Calculated properties

Compound & Space group & Case & Theory & Ionization potential [eV] \\
\hline
calcium hydride chloride & P6$_{3}$/mmc & (11$\bar{2}$0) slab, thickness t = 7.7 Å & PW91 & 4.86 \\